Computed values

Mo3S2SeTe3 (Cm), sheet, 1 layer / hybrid DFT (HSE06) (remark: doubtful) / ionization potential 5.83 eV
hexagonal NaBC (11-20) (P6_3/mmc), 8.4 Å thick layer / optB88-vdW / ionization potential 2.93 eV
orthorhombic Ag2S3 (100) (Fdd2), 6.0 Å thick layer / WC / ionization potential 5.52 eV
SiSn (Pmna), (100) surface, 4.2 Å film, hydrogen-capped / DFT (PBEsol) / ionization potential 4.95 eV
orthorhombic NaO (010) (Immm), 4.8 Å thick layer / DFT (r2SCAN) / ionization potential 3.83 eV
monoclinic Cd3LiRbO4 (010) (Cm), 7.3 Å thick layer / hybrid DFT (HSE06) / ionization potential 5.37 eV
VCl3 (R-3), sheet, 2 layers / DFT (r2SCAN) / ionization potential 6.53 eV
rhombohedral InCuS2 (11-20) (R3m), 3.9 Å thick layer / DFT-LDA / ionization potential 5.69 eV [experiment: InCuS2 (I-42d): ionisation energy 5.05 eV]
orthorhombic BaS3 (100) (Aea2), 6.8 Å thick layer / hybrid DFT (HSE06) / ionization potential 5.12 eV
trigonal CuYS2 (11-20) (P3m1), 5.8 Å thick layer / DFT (r2SCAN) / ionization potential 4.56 eV
perovskite HfBaS3 (001), 6.9 Å thick layer / SG4 (remark: doubtful: the cells may differ in a second way, such as a distortion that only some of them made, so their differences needn't come from the stated change) / ionization potential 5.86 eV
rhombohedral BiHgAs (11-20) (R3m), 10.0 Å thick layer / DFT (PBEsol) / ionization potential 4.25 eV
tetragonal ZnLi2SiS4 (100) (I-4), 5.5 Å thick layer / hybrid DFT (HSE06) / ionization potential 6.47 eV
orthorhombic ordered CdSe0.5Te0.5 (100) (Pmn2_1), 6.7 Å thick layer / DFT (PBEsol) / ionization potential 5.43 eV
TlLi2AsI6, (11-20) slab, film thickness ~11 Å, plane indexed on the ordered lattice, Br replacing the outermost I atoms / DFT (PBEsol) (remark: doubtful: a label or description may not fit the structure that was computed) / ionization potential 6.16 eV
YMoN3 (P21/m), (110) surface, 8.9 Å film / DFT (r2SCAN) / ionization potential 5.55 eV